First-principles data

According to TM, InAl$_{5}$P$_{2}$As$_{4}$ (P3m1, #156) (+2% strain along [1$\bar{1}$00], no Poisson relaxation) has a direction-averaged hole mass m$_{h}$ (harmonic mean) of 0.307 m_e and a longitudinal stress in uniaxial tension (+) or compression (−) of 2.636 GPa.
At the vdW-DF-cx level, germanium selenide (GeSe) (P6$_{3}$/mmc, #194) (at 0.5 GPa) shows a D(E) averaged from about 0.2 eV below to about 0.2 eV above E$_{F}$ of 0.126 states/eV per atom.
At the r2SCAN+D3(BJ) level, MoW$_{2}$NbSe$_{8}$ (Imm2, #44) shows a volume of 21 A^3/atom.
At the PBEsol+DMFT level, NiCoFe$_{2}$B$_{4}$ (Pm, #6) (Pm site ordering) shows a max. long-lived d moment (PM state) of 0.692 μ_B, a maximum instantaneous local moment of a d shell of 1.808 μ_B and an effective mass enhancement of 2.213.
According to hybrid DFT (HSE06), BaSrTl4Se4 (P2/m, monoclinic) (at the lattice parameters of BaSrTl4S4) has an effective mass of electrons of 0.39 m_e.
According to DFT-PBEsol, ZnHg$_{2}$Te$_{3}$ (Immm, #71) (remark: without LO-TO splitting) has a highest phonon wavenumber at q = 0 (without LO–TO splitting) of 132 cm-1.
According to DFT (r2SCAN), antiperovskite InSc$_{3}$N (Pm$\bar{3}$m, #221) ([001] axis strained uniaxially by +0.5%) has a D(E) averaged from about 0.2 eV below to about 0.2 eV above E$_{F}$ of 0.483 states/eV per atom, a strain energy of 0.248 meV atom⁻¹ and a longitudinal stress in uniaxial tension (+) or compression (−) of 1.008 GPa.
At the hybrid DFT (HSE06) level, Al$_{3}$Ag$_{3}$Ti$_{2}$ (Pmmm, #47) shows a D(E) averaged from about 0.2 eV below to about 0.2 eV above E$_{F}$ of 0.492 states/eV per atom.
According to TASK, Cs$_{2}$H$_{2}$SSe (P$\bar{1}$, #2) (ordered P$\bar{1}$ structure with 100% unlike-atom pairs) has a theoretical band gap E$_{g}$ of 4.9 eV.
According to DFT (r2SCAN), HfNbCoSi2 (C2/m) (+3% biaxial strain in the (010) plane) has a maximum distance from Si to its first-shell neighbors of 2.873 Å and a strain along the (010) plane normal of -2.974 %.
According to PET-OMat-S (machine-learned potential), Zr3RuSi3 (C2/m) has a formation energy from the elements of -0.9 eV/atom.
According to DFT (r2SCAN), Nb3V5Pt (Imm2) has a theoretical band gap E$_{g}$ of 0.0 eV.
According to WC, Ti$_{2}$CSn (Ama2, #40) has a D(E) averaged from about 0.2 eV below to about 0.2 eV above E$_{F}$ of 0.856 states/eV per atom.
At the LAK level, ScPt2Hg (P4/mmm) shows a volume of 18 A^3/atom.
According to mBJ, LuGe$_{3}$O$_{6}$H$_{3}$ (R3m, #160) has a direction-averaged hole mass m$_{h}$ (harmonic mean) of 3.652 m_e.
According to DFT-PBEsol, PbSb2O6 (P-31m) (-1.5% biaxial strain in the (0001) plane) has a direction-averaged hole mass m$_{h}$ (harmonic mean) of 0.648 m_e, a strain energy of 5.865 meV atom⁻¹ and a mean in-plane normal stress in the tension-positive convention of -4.146 GPa.